formula & space group & case & lab value & method & remark & calculated band gap [eV] \\
\hline
Li3 N6 O10 Y13 & P4/mmm, No. 123 & - & - & r²SCAN & - & 0.00 \\
Bi1 Nb9 & P4/mmm, No. 123 & - & - & r²SCAN & - & 0.00 \\
CsGaSe₂-mC64 & - & - & - & HSE06 & - & 2.98 \\
F1 Lu3 O4 & C2/m, No. 12 & - & - & HSE06 & - & 5.76 \\
Tl3PbZrSe4I & P41 & - & - & HSE06 & - & 1.78 \\
As1 Ba1 Sb1 & P2₁/m, No. 11 & - & - & HSE06 & - & 0.00 \\
Al4 C7 Hf4 Mg1 & P3̄m1, No. 164 & - & - & r²SCAN & - & 0.00 \\
As2 Ga2 O1 Sr1 & Pmn2₁, No. 31 & - & - & r²SCANh & - & 2.10 \\
Co8 Ga3 Mn4 Si1 & R3̄m, No. 166 & - & - & r²SCAN & - & 0.00 \\
Cs2TlInSb2 & P-1 & - & - & HSE06 & - & 1.03 \\
BiBO3 & Cc & - & - & r²SCAN & - & 3.84 \\
Cl2 Mg1 S2 Se4 Sn3 & P3̄m1, No. 164 & - & - & HSE06 & - & 1.33 \\
As5 Br4 Ga5 H5 I1 & Cm, No. 8 & start: r²SCAN & - & GW (G0W0 from r²SCAN) & - & 2.20 \\
In1 K1 P2 Sn1 & R3m, No. 160 & - & - & r²SCAN & - & 0.93 \\
AlN & Fm-3m & - & AlN (phase not stated): band gap 6.2 eV (298 K, second group's measurement, ±0.1 eV, optical absorption) & HSE06 & - & 6.14 \\
Au1 Bi1 Ca1 Pb2 S5 & Cm, No. 8 & - & - & rev-vdW-DF2 & - & 1.10 \\
As16 Cd7 In6 Si4 & I4̄3m, No. 217 & - & - & HSE06 & - & 0.00 \\
TmSbTe & P4/nmm & - & - & HSE06 & 4f levels left out & 0.00 \\
YBC & Cmcm & - & - & r²SCAN & - & 0.00 \\
LiBeAl3(NO2)F13 & R3m & - & - & HSE06 & - & 5.21 \\
Cu4Si5S8 & I-4m2 & - & - & HSE06 & - & 3.16 \\
C2 Ru1 Th1 & Amm2, No. 38 & - & - & r²SCAN+rVV10 & - & 0.00 \\
Ge3 O4 Sc4 Zn1 & P4̄m2, No. 115 & - & - & GGA-PBEsol & - & 0.00 \\
ZnIn2SiAs4 & I-42m & - & - & HSE06 & - & 1.11 \\